Computed values

Task: estimate the TASK on r2SCAN geometries result for Ga-site-doped GaSb (F-43m) with 5.5×10²⁰ In atoms per cm³ (3.12% of that sublattice) (neutral dopants in a periodic supercell, lattice constants fixed at the undoped r2SCAN+rVV10 values, without SOC) (remark: not checked against measurements).
Answer: impurity scattering potential for electrons (rms matrix element times cell volume) at q = 0.89 Å⁻¹ and 0.14 eV from the conduction band edge 56 eV Å³